When a neutral Al vacancy in MgInAlSe4 [I-4] (Al-rich) is calculated with r²SCAN+rVV10, the formation energy without structural relaxation is 5.92 eV and the total magnetic moment change ΔM is 1 μB.